[GGA-PBEsol] K3ClBr2 (space group P-3m1), pressurized to 2 GPa: min. optical phonon freq. at Γ (imag. as negative) = 69.25 cm-1, average high-frequency dielectric constant = 2.668, directionally averaged long-wavelength refractive index = 1.633, n_e − n_o = -0.003
[GGA-PBEsol] Ag2Zn2TeO6 (space group C2/m): min. optical phonon freq. at Γ (imag. as negative) = 57.39 cm-1
[r²SCAN] Ag2HgSnS2Se2 (space group Fmm2), (001) biaxial strain, ε = -1.2%: min. optical phonon freq. at Γ (imag. as negative) = 15.35 cm-1
[PET-OMAD-S (machine-learned potential)] Cs2HgSiSe4 (space group I-4): min. optical phonon freq. at Γ (imag. as negative) = 23.15 cm-1
[r²SCAN] MgScHf (space group I4mm): min. optical phonon freq. at Γ (imag. as negative) = 169.4 cm-1, phonon-limited in-plane resistivity ρ_ab at 300 K = 23.28 μΩ·cm, phonon contribution to the c-axis resistivity at 300 K = 76.24 μΩ·cm, electron-phonon coupling parameter = 0.225, electron mean free path at 300 K = 10.08 nm
[GGA-PBEsol] Zn4SSe2Te (space group P4/mmm): min. optical phonon freq. at Γ (imag. as negative) = -96.43 cm-1
[r²SCAN] BeGa2SiN4 (space group I-42m): min. optical phonon freq. at Γ (imag. as negative) = 229.5 cm-1, lattice thermal conductivity at 300 K, averaged over x, y and z = 80.42 W m⁻¹ K⁻¹, lattice thermal conductivity perpendicular to the c axis at 300 K = 80.45 W m⁻¹ K⁻¹, lattice thermal conductivity (κ_xx + κ_yy + κ_zz)/3 at 300 K with one isotope per element = 87.08 W m⁻¹ K⁻¹
[r²SCAN] L12 Pt3Ni (space group Pm-3m): min. optical phonon freq. at Γ (imag. as negative) = 118.8 cm-1
[GGA-PBEsol] ScAl3Ga2N6 (space group P3m1): min. optical phonon freq. at Γ (imag. as negative) = 73.68 cm-1, average high-frequency dielectric constant = 5.474, directionally averaged long-wavelength refractive index = 2.340, n_e − n_o = 0.008
[r²SCAN] InGa3Al3As7 (space group R3m): min. optical phonon freq. at Γ (imag. as negative) = 34.49 cm-1, lattice thermal conductivity at 300 K, averaged over x, y and z = 21.75 W m⁻¹ K⁻¹, lattice thermal conductivity perpendicular to the c axis at 300 K = 26.61 W m⁻¹ K⁻¹, lattice thermal conductivity parallel to c (300 K) = 12.03 W m⁻¹ K⁻¹, lattice thermal conductivity (κ_xx + κ_yy + κ_zz)/3 at 300 K with one isotope per element = 22.00 W m⁻¹ K⁻¹
[r²SCAN+D4] SrCa2TeO6 (space group R-3): min. optical phonon freq. at Γ (imag. as negative) = 146.6 cm-1, average high-frequency dielectric constant = 3.329, directionally averaged long-wavelength refractive index = 1.825, n_e − n_o = -0.002
[LDA] γ-molybdenum monocarbide (space group P-6m2), (0001) biaxial strain, ε = -2%: min. optical phonon freq. at Γ (imag. as negative) = 578.3 cm-1